Compound & Symmetry & System & Method & net spin moment [Bohr magnetons per atom] \\
\hline
chromium nitride & No. 139 & -0.8% uniaxial strain along [110] & DFT-PBE & 0.00 \\